First-principles data

| Compound | Symmetry | Case | Functional | Remark | Result |
|---|---|---|---|---|---|
| Mn4C | Pm-3m | on the lattice of Mn4N | r2SCAN | doubtful | magnetic moment 2.61 μB/atom |
| Ir5Co | Cmmm, #65 | - | RPA@r2SCAN | doubtful: it includes the strain energy of another functional's geometry | formation energy 0.04 eV/atom |
| ZrAlGe | Cmcm, #63 | - | rMS-RPBEl | - | density of states within about 0.2 eV of the Fermi level 0.450 states/eV per atom |
| Sc2FeAl4Sn2 | I4/mmm | - | HSEsol | - | volume 18.3 Å³/atom |
| Mg2PbH6 | P-31m, #162 | - | PET-MAD-S 1.6 (machine-learned potential) | - | volume 12.6 Å³/atom |
| CsTlIn2Cl4 | P2/m | - | HSE06 | doubtful | electron effective mass 0.43 m_e |
| LaZn4Ga2 | Cmmm | at 5 GPa | LDA | - | volume 16.2 Å³/atom |
| Ga2B6N5P3 | P3m1, #156 | - | MACE-MPA-0 (machine-learned potential) | - | formation energy -0.28 eV/atom |
| NaCaIrH6 | P4/nmm, #129 | biaxial ε_∥ = -0.8%, (001) plane | DD-RSH-CAM | - | computed band gap 5.90 eV |
| ErOH | F-43m | - | HSEsol | - | computed band gap 1.42 eV |
| PbVF6 | R-3, #148 | - | r2SCAN | doubtful: it includes the strain energy of another functional's geometry | formation energy -2.92 eV/atom |
| CrZr2NbN4 | I-4m2, #119 | alternating spin-up and spin-down (110) planes | PBEsol | - | density 7.366 g/cm³; mean distance to the nearest neighbour 2.153 Å |
| cesium lead tribromide | Cmcm, #63 | - | revPBE0 | - | computed band gap 4.43 eV |
| MnPd8 | I4/mmm | no spin | HSE12s | doubtful: it includes the strain energy of another functional's geometry | energy relative to the ferromagnetic start 5439 meV per Mn atom |
| tetragonal SZO | I4/mcm, #140 | at 12 GPa | WC | - | computed smallest direct gap 3.823 eV |
| Ca3Ta2O3Te4 | P63, #173 | - | OFR2 | - | formation energy -1.77 eV/atom |
| C9H11ClN2O | P-1 | at 2 GPa | r2SCAN+D4 | - | computed band gap 2.87 eV |
| C7H4Cl2O | P21, #4 | at 2 GPa | r2SCAN+D3(BJ) | without LO-TO splitting | highest zone-center phonon 3229 cm-1 |
| V15Mn | Cmmm | - | PET-OMat-S (machine-learned potential) | - | lowest optical phonon at the zone centre (negative if imaginary) 95.90 cm⁻¹ |
| HgMnSeTe | P3m1, #156 | lattice parameters set to HgZnSeTe values | PBEsol+DMFT | - | largest lasting moment of a d shell in the paramagnet 4.468 μB; largest instantaneous moment of a d shell 4.512 μB |
| Mn3Si | Pm-3n | - | MACE-MPA-0 (machine-learned potential) | - | shear modulus (Hill average) 104.6 GPa; Young's modulus (Hill average) 257.1 GPa; elastic constant C11 332.0 GPa; elastic constant C12 71.18 GPa; elastic constant C44 90.22 GPa; Poisson's ratio (Hill average) 0.229 |
| FeCoAl2 | I4/mmm, #139 | - | HISS | - | computed band gap 0.00 eV |
| ZnIn2GeN4 | I-42m, #121 | - | MACE-MPA-0+D3(BJ) (machine-learned potential) | - | bulk modulus 129 GPa |
| Zr5Ga2C3 | R-3m, #166 | - | PBEsol | without LO-TO splitting | highest zone-center phonon 600 cm-1 |